Calculated properties

PBE0-D3(BJ)//ωB97X-D3(BJ) run on gaseous SeCl(NEtMe), name: chloro(ethylmethylamido)selenium (remark: not checked against measurements) finished: vertical ionization energy = 8.51 eV, adiabatic electron affinity (the anion is in loosely held pieces) = 1.64 eV, anion vertical detachment energy (the anion is in loosely held pieces) = 3.78 eV
PBE0-D3(BJ)//ωB97X-D3(BJ) run on gaseous SiH(OH)3, name: trihydroxysilane (remark: not checked against measurements) finished: vertical ionization energy = 11.42 eV, adiabatic ionization energy = 10.43 eV
B2GP-PLYP-D3(BJ)//ωB97X-D3(BJ) run on gaseous Si(OMe)3, name: trimethoxosilicon (remark: not checked against measurements) finished: vertical ionization energy = 7.57 eV, adiabatic ionization energy = 5.98 eV, vertical electron affinity = 0.42 eV, adiabatic electron affinity = 1.30 eV, anion vertical detachment energy = 2.20 eV
ωB97M-V//ωB97X-D3(BJ) run on gaseous In(tBu)2, name: bis(tert-butyl)indium (remark: not checked against measurements) finished: vertical ionization energy = 6.29 eV, adiabatic ionization energy = 5.53 eV, vertical electron affinity = 1.01 eV, adiabatic electron affinity = 1.42 eV, anion vertical detachment energy = 1.66 eV